Crystal & Symmetry & Theory & Result \\
\hline
orthorhombic In$_{7}$Bi$_{3}$ & No. 65 & r2SCAN+rVV10 & plasma frequency 6.07 eV; rms Fermi velocity 9.23 ×10⁵ m/s; resistivity times mean free path 13.3 ×10⁻¹⁶ Ω m²; lowest plasma frequency 5.21 eV; highest plasma frequency 6.77 eV; resistivity times mean free path along best axis 10.9 ×10⁻¹⁶ Ω m² \\
La4CoSnSb & Cmcm & r²SCAN & plasma frequency 2.24 eV; rms Fermi velocity 3.50 ×10⁵ m/s; resistivity times mean free path 37.2 ×10⁻¹⁶ Ω m²; lowest plasma frequency 1.55 eV; highest plasma frequency 2.55 eV; resistivity times mean free path along best axis 29.1 ×10⁻¹⁶ Ω m² \\
tetragonal Sc$_{4}$Rh$_{3}$Al & No. 123 & r²SCAN & plasma frequency 4.19 eV; rms Fermi velocity 4.90 ×10⁵ m/s; resistivity times mean free path 14.4 ×10⁻¹⁶ Ω m²; lowest plasma frequency 3.92 eV; highest plasma frequency 4.68 eV; resistivity times mean free path along best axis 12.0 ×10⁻¹⁶ Ω m² \\
monoclinic TiPdAu$_{4}$ & No. 11 & r²SCAN & plasma frequency 2.89 eV; rms Fermi velocity 3.30 ×10⁵ m/s; resistivity times mean free path 20.3 ×10⁻¹⁶ Ω m²; lowest plasma frequency 2.36 eV; highest plasma frequency 3.44 eV; resistivity times mean free path along best axis 14.0 ×10⁻¹⁶ Ω m² \\
cubic Nb$_{3}$Ga$_{2}$C & No. 213 & r²SCAN & plasma frequency 2.02 eV; rms Fermi velocity 3.04 ×10⁵ m/s; resistivity times mean free path 38.6 ×10⁻¹⁶ Ω m² \\
tetragonal Sr$_{2}$PdIn$_{2}$Sn$_{4}$ & No. 139 & r²SCAN & plasma frequency 4.51 eV; rms Fermi velocity 6.88 ×10⁵ m/s; resistivity times mean free path 18.5 ×10⁻¹⁶ Ω m²; lowest plasma frequency 3.81 eV; highest plasma frequency 4.82 eV; resistivity times mean free path along best axis 16.3 ×10⁻¹⁶ Ω m² \\
tetragonal Pd$_{4}$Au$_{3}$Ga & No. 139 & r²SCAN & plasma frequency 4.14 eV; rms Fermi velocity 7.83 ×10⁵ m/s; resistivity times mean free path 24.2 ×10⁻¹⁶ Ω m²; lowest plasma frequency 4.05 eV; highest plasma frequency 4.29 eV; resistivity times mean free path along best axis 23.2 ×10⁻¹⁶ Ω m² \\
L10 MnPt & - & r²SCAN & plasma frequency 2.62 eV; rms Fermi velocity 6.81 ×10⁵ m/s; resistivity times mean free path 51.3 ×10⁻¹⁶ Ω m²; lowest plasma frequency 2.60 eV; highest plasma frequency 2.63 eV; resistivity times mean free path along best axis 51.2 ×10⁻¹⁶ Ω m² \\